Crystal  Space group  Functional  Result  experimental value
Mg2NCl  P4/nmm  r²SCAN  density 2.49 g/cm³; energy above competing phases 154 meV/atom; cohesive energy 3.61 eV/atom  -
WMoO6  P2_1/c  r2SCAN+U  density 5.86 g/cm³; energy above competing phases 3 meV/atom  -
K2Fe(CN)4  P4/m  r²SCAN  density 1.06 g/cm³; cohesive energy 5.13 eV/atom  -
CrSnO(BO3)  Pnma  r²SCAN  density 4.87 g/cm³; energy above competing phases -15 meV/atom; cohesive energy 5.69 eV/atom  -
LaSiI  P-3m1  r2SCAN+rVV10  density 5.34 g/cm³; energy above competing phases -23 meV/atom; cohesive energy 4.78 eV/atom; states at Fermi level 0.29 per eV per atom  -
CaI2  P4_2/m  r²SCAN  density 2.76 g/cm³; cohesive energy 3.38 eV/atom  CaI2 (P-3m1): density 3956 kg/m³ (298 K), cohesive energy 227.5 kcal/mol (298 K)
Fe2MoGa  Fm-3m  r²SCAN  density 8.81 g/cm³; energy above competing phases 139 meV/atom; cohesive energy 4.46 eV/atom; states at Fermi level 0.57 per eV per atom  -
LaMn2Al2  I4/mmm  r²SCAN  density 4.84 g/cm³; cohesive energy 3.77 eV/atom; states at Fermi level 0.385 per eV per atom  -
FePCl8  Pbcm  r2SCAN+U+rVV10  density 2.22 g/cm³; energy above competing phases -32 meV/atom  -
U3ZrSb5  P6_3/mcm  r²SCAN  density 9.85 g/cm³; energy above competing phases -53 meV/atom; cohesive energy 4.62 eV/atom; states at Fermi level 0.57 per eV per atom  -
FeO2H  R-3m  r²SCAN  density 4.16 g/cm³; cohesive energy 4.53 eV/atom  FeO2H (α, goethite, Pnma): density 4.26 g/cm³
Na3Mn4Te6  C2/m  r²SCAN  density 4.44 g/cm³; energy above competing phases 33 meV/atom; cohesive energy 3.04 eV/atom; states at Fermi level 0.30 per eV per atom  density 3.952 g/cm³ (single crystal, X-ray density, single-crystal X-ray diffraction)
LiMg2H5  Cmcm  r²SCAN  density 1.16 g/cm³; energy above competing phases 30 meV/atom; cohesive energy 2.37 eV/atom  -
LiRu2Si  Fm-3m  GGA-PBE  density 8.06 g/cm³; energy above competing phases -14 meV/atom; cohesive energy 5.25 eV/atom; states at Fermi level 0.95 per eV per atom  -
Ce3Ni2Sn7  Cmmm  r²SCAN  density 7.84 g/cm³; energy above competing phases -11 meV/atom; cohesive energy 4.28 eV/atom; states at Fermi level 0.44 per eV per atom  -
Na3Y3I4Br8  P2/m  GGA-PBE  density 2.57 g/cm³; cohesive energy 3.43 eV/atom  -